BaAg2SnTe3S (space group P1) by r2SCAN+rVV10 and r2SCAN => directionally averaged high-frequency permittivity 8.61